Computed values

## MgHN (space group Ama2), (110) surface, 8.8 Å film
HSE06 hybrid DFT results
surface energy: 1.01 J/m2

## Y₄CTe₂(001) surface (space group No. 12), 21.8 Å film
HSE06 hybrid DFT results
work function Φ: 2.69 eV

## PtAu2 (space group P-3m1), (11-20) surface, 4.3 Å film
PET-OMAD-S (machine-learned potential) results
surface energy: 1.65 J/m2

## Ca₂Pd₂Si (space group No. 43), neutral Pd-on-Ca antisite (Pd_{Ca}), 30-atom cell
r2SCAN+SOC results
electronic density of states near the Fermi level (within about 0.4 eV): 0.323 states/eV per atom

## Mg3Ag2Al7 (space group R-3m), neutral Mg vacancy (20-fold site), 48-atom cell, from the pure elements
DFT (PBEsol) results
remark: doubtful
energy of formation: 1.15 eV

## CaZn3Al (space group I4mm), (100) surface, 4.2 Å film
SOGGA results
work function Φ: 3.47 eV

## WNiSi(001) surface (space group No. 62), 3.5 Å film
r2SCAN meta-GGA results
electronic density of states near the Fermi level (within about 0.2 eV): 0.697 states/eV per atom

## 1T-VS2 (space group P-3m1), Ta substituting for V, 1 in 9
r2SCAN meta-GGA results
electronic density of states near the Fermi level (within about 0.4 eV): 0.480 states/eV per atom
DOS spin polarization near E_F: 77.11 %
cell spin magnetic moment: 8.968 μB
largest local spin magnetic moment μ_spin: 1.198 μB